Q: What does r2SCAN+rVV10 give for β-selenium monobromide?
A: The mean Bader charge (Se) is 0.24 e and the mean Bader charge (Br) is -0.24 e.

Q: What does DFT-HSE06 give for triclinic Hf3Lu4O12 (P-1, no. 2)?
A: The calculated least direct gap is 6.21 eV, the calculated band gap with spin-orbit coupling is 6.18 eV and the calculated least direct gap with spin-orbit coupling is 6.18 eV.